Calculations on N_O near the Al2O3/Al0.25Ga0.75N(0001) interface (Al0.25Ga0.75N(000-1)/a-Al2O3, N face, interface 2, 1.7 Å into a-Al2O3, site coordinated by 3 Al) with HISS (remark: one site in one model; includes a wider rearrangement of the stack; not converged with the cell's size; the same calculation in HSE06 missed its lab check) yield a (+3/+2) charge transition level above the VBM of Al0.25Ga0.75N of 0.27 eV and a (+2/0) charge transition level above the VBM of Al0.25Ga0.75N of 1.16 eV.

With HSE06, we obtain for Ga-on-Si substitution near the SiO2/polar Al0.25Ga0.75N interfaces (6.0 Å into the a-SiO2 layer from interface 1 with the (0001) metal face of Al0.25Ga0.75N, bonded to 4 O) (remark: one site in one model; includes a wider rearrangement of the stack; this method missed its lab check) a (0/-1) charge transition level above the VBM of Al0.25Ga0.75N of 0.68 eV, a (0/-1) charge transition level below the CBM of Al0.25Ga0.75N of 3.04 eV, an ε(0/-1) − E_VBM, a-SiO2 of 1.71 eV and an E_CBM(a-SiO2) − ε(0/-1) of 5.77 eV.